Simulation summary

cubic lanthanum oxide (space group Ia-3), substitutional niobium on the lanthanum site (NbLa), Wyckoff 24d, CN = 6 (O), d_avg = 2.45 Å / DD-RSH-CAM / Nb–O nearest-neighbour bond length for charge +2 1.93 Å / Nb off-site displacement, q = +2 0.01 Å / Nb–O nearest-neighbour bond length for charge +1 1.97 Å / Nb off-site displacement, q = +1 0.01 Å / Nb–O nearest-neighbour bond length for charge 0 1.91 Å / Nb off-site displacement, q = 0 0.80 Å
orthorhombic MgZnO2 (space group Pmc21), substitutional niobium on the magnesium site (NbMg), ordered alloy / HSE06 / Nb–O nearest-neighbour bond length for charge +3 1.85 Å / Nb off-site displacement, q = +3 0.05 Å / Nb–O nearest-neighbour bond length for charge +2 1.91 Å / Nb off-site displacement, q = +2 0.21 Å / Nb–O nearest-neighbour bond length for charge +1 1.91 Å / Nb off-site displacement, q = +1 0.25 Å